Computed values

ordered Ba₀.₃₇₅Sr₀.₆₂₅ (space group Cmmm, #65)
functional: r²SCAN
mean Bader charge (Ba): 0.42 e
mean Bader charge (Sr): -0.25 e